DFT results

At the PBE level, CTiO4 in I41/amd shows a me* of 5.24 m_e.
At the PBE level, LiRuIn2 in Fm-3m, No. 225 shows a ΔEf of -0.1 eV atom⁻¹.
According to PBE, FeCo6Pt7 in P4/mmm, No. 123 ((001) in-plane biaxial strain of -1.5%, no out-of-plane cell relaxation) has an average nearest-neighbor distance of 2.646 Å, a distance from iron to the closest atom in its first coordination shell of 2.659 Å and a longest center-to-vertex distance in the Fe coordination polyhedron of 2.676 Å.
According to PBE+D3(BJ), TiMo2ReS8 in P3m1, No. 156 ((0001) in-plane biaxial strain of +3%, no out-of-plane cell relaxation) (remark: doubtful) has a DOS near EF (about ±0.4 eV) of 0.292 states/eV per atom and a spin polarisation in the vicinity of the Fermi level of 5.67 %.